HSE06+D3(BJ) run on H at an interstitial site near the interface between the MoS₂ monolayer and its amorphous HfO₂ overlayer, 0.5 Å into the amorphous HfO2 from interface 2, bonded to 1 O at charge +1, bonded to 1 S at charge -1 (remark: one site in one model; shallow levels aren't counted) finished: thermodynamically stable charge state over the entire 1L-MoS₂ band gap = 1 e